We ran r2SCAN+U on V3F8 in C2/m and found that its heat of formation is -3.12 eV per atom.
When Ni3SnSi2 in Cmc21 is calculated with GGA-PBE, the heat of formation is -0.39 eV per atom.
When MnCl2F in C2/c is calculated with r2SCAN+U+rVV10, the heat of formation is -1.74 eV per atom.
When Li3TlI4 in I-42m is calculated with HSEsol, the heat of formation is -1.14 eV per atom.
We ran GGA-PBE on TaRu3C in Pm-3m and found that its heat of formation is -0.08 eV per atom.
We ran GGA-PBE on Sr2MgReO6 in I4/m and found that its heat of formation is -2.47 eV per atom.
When Fe2RhPt in I4/mmm is calculated with r2SCAN meta-GGA, the heat of formation is -0.23 eV per atom.
When VMnB2 in C2/c is calculated with r2SCAN meta-GGA, the heat of formation is -0.63 eV per atom.
When body-centered cubic niobium is calculated with r2SCAN meta-GGA, the heat of formation is 0.00 eV per atom.
We ran r2SCAN+D4 on LaBr3 (lanthanum bromide) in R-3 and found that its heat of formation is -2.21 eV per atom. Measurements on LaBr3 (P63/m) find a formation enthalpy of -218.7 kcal/mol.
When AgBa2InO4 in P4/mmm is calculated with r2SCAN+rVV10, the heat of formation is -2.11 eV per atom.
When La8Ni4Al4I3 in P-6m2 is calculated with GGA-PBE, the heat of formation is -0.64 eV per atom.
When Sc3Fe4AlGe in I2_12_12_1 is calculated with r2SCAN meta-GGA, the heat of formation is -0.35 eV per atom.
When Li5Pd2 in Ibam is calculated with r2SCAN meta-GGA, the heat of formation is -0.23 eV per atom.
We ran r2SCAN meta-GGA on Y2Si2O7 (yttrium disilicate) in P4_12_12 and found that its heat of formation is -3.50 eV per atom.
We ran HSEsol on TlScSe2 in R-3m and found that its heat of formation is -1.43 eV per atom.
When Fe5Al3O12 in Pc is calculated with r2SCAN meta-GGA, the heat of formation is -2.22 eV per atom.
When NbNi2Be in R-3m is calculated with r2SCAN meta-GGA, the heat of formation is -0.30 eV per atom.
When AgSnSe2 (silver tin diselenide) in R-3m is calculated with HSEsol, the heat of formation is -0.33 eV per atom. In experiments on AgSnSe2 (Fm-3m), the formation enthalpy is -124.9 kJ/mol (298 K, saturated solid solution based on AgSnSe2, extrapolated from 210-310 C, galvanic cell EMF).
When RaBa2ScS4F in I4/mcm is calculated with r2SCAN meta-GGA, the heat of formation is -2.56 eV per atom.
When Li4CoO4 in Cmcm is calculated with r2SCAN meta-GGA, the heat of formation is -1.77 eV per atom.
We ran r2SCAN meta-GGA on Mn3MoN4 in P-43m and found that its heat of formation is -0.59 eV per atom.
We ran r2SCAN meta-GGA on CsRuSe2 in C2/c and found that its heat of formation is -0.73 eV per atom.
We ran r2SCAN meta-GGA on Ce2Mo2C3 in C2/m and found that its heat of formation is -0.36 eV per atom.